PBEsol on HSE06 geometries run on zinc-blende GaAs, defect pair of gallium on the arsenic site and a sulfur-on-arsenic substitution, charge 0, spin 1/2, about C1 symmetry, nucleus: As with 4 Ga at 2.45 to 2.51 Å, 3.95 Å from the atom with the most spin (remark: sensitive to the k-mesh; the isotropic part lacks core polarization; in a test radical the isotropic part was over 25% off the all-electron value) finished: ⁷⁵As isotropic hfcc = 49.5 MHz, axial hyperfine interaction parameter b for ⁷⁵As (where A∥ = a + 2b) = 21.5 MHz